According to HSE06 hybrid DFT, YScTe$_2$ in P$\bar{3}$m1 has a calculated energy band gap of 0.00 eV. According to r2SCAN meta-GGA, CuCoOS in P2$_1$/m has a S 3p PDOS per atom integrated over occupied states of 4.9 and an occupied S 3p band centre relative to E$_F$ of -3.83 eV.